First-principles data

At the r²SCAN level, NaAlHfPbO6 [R3, no. 146] shows an energy of formation of -2.50 eV/atom.

According to PBEsol, SrH2PbO2Cl2 [Cm, no. 8] has an energy of formation of -1.70 eV/atom.